DFT results

According to DFT (r2SCAN), orthorhombic TiVB₃ in Cmcm, #63 has a G-modulus of 257 GPa, a Young's modulus of 586 GPa, a Poisson ratio of 0.14, a mass density of 5.02 g/cm^3, a K of 271 GPa and a universal anisotropy index (5G_V/G_R + K_V/K_R − 6) of 0.11.
At the r2SCAN+U level, monoclinic Ag₃CrF₇ in Cm, #8 shows an elastic stiffness constant C44 of 15.2 GPa, an elastic stiffness constant C55 of 16.1 GPa, an elastic stiffness constant C66 of 18.4 GPa, an elastic stiffness constant C15 of 11.2 GPa, an elastic stiffness constant C25 of -1.1 GPa and an elastic stiffness constant C35 of 4.3 GPa.